Computed values

crystal; symmetry; system; functional; remark; critical defect density nc for a 10% loss of lattice thermal conductivity (LTC) at room temperature [per cm³]; critical defect density nc for a 50% loss of lattice thermal conductivity (LTC) at room temperature [per cm³]
AlSb; F-43m; Co on Al's site, charge -1, 3 unpaired electrons, no free-carrier scattering; r2SCAN + T-matrix and Boltzmann transport; "this method missed its lab check on dopants that give free carriers; the defect's scattering is probably a little low; leaves out scattering by the defect's spin or reorientation"; 2.3e+19; 3e+20
BN; F-43m; Zr on B's site, neutral, 1 unpaired electron; r2SCAN + T-matrix and Boltzmann transport; "this method missed its lab check; leaves out scattering by the defect's spin or reorientation; the force constants are rough"; 2.1e+18; 3.5e+19